Computed values

WMoTeSe3 (P1, no. 1), uniaxial [001] strain of +2%, laterally clamped
functional: optB88-vdW
CBM effective mass: 0.78 mₑ

CdScInO4 (R3m, no. 160), ε_[0001] = +1.5%, uniaxial
functional: RPBE
directionally averaged hole effective mass (harmonic mean): 2.344 mₑ

InBi (P4/nmm, no. 129), +1.5% equibiaxial strain in (001)
functional: DFT (PBE)
density of states within about 0.2 eV of the Fermi energy: 0.322 states/eV per atom

CoNiPAs (Pmm2, no. 25)
functional: DFT (r2SCAN)
density of states within about 0.2 eV of the Fermi energy: 0.564 states/eV per atom

hexagonal Laves phase NbFe2
functional: DFT (PBEsol)
remark: doubtful
density of states within about 0.4 eV of the Fermi energy: 1.292 states/eV per atom
degree of spin polarisation around EF: 1.57 %
maximum local spin moment: 0.964 μB

PtNi3Si4 (Pm), +1.5% biaxial strain in the (001) plane
functional: revTPSS
density of states within about 0.2 eV of the Fermi energy: 0.264 states/eV per atom

PbTaVS6, 2D slab
functional: DFT (PBEsol)
ionisation energy: 6.05 eV

In3AlGa2Se6, 2D slab, biaxially strained in plane by +2.4%
functional: PW91
remark: doubtful
ionisation energy: 5.78 eV